Task: estimate the HSE06 ΔSCF on r2SCAN+rVV10 geometries result for a Cl atom (bonded to C of the surface) of reacted Cl2 (split into CH3Cl (with CH3 from the slab, with no bond to the surface) and Cl (on Si)) on low-cristobalite SiO2(101) with surface Si–CH3 species at an areal density of 4.9 nm⁻² (coverage = 0.61/nm2) (remark: not checked against measurements; other products may be lower).
Answer: Cl 2p3/2 CLS vs. Cl-bonded Cl in gas-phase Cl2 -2.80 eV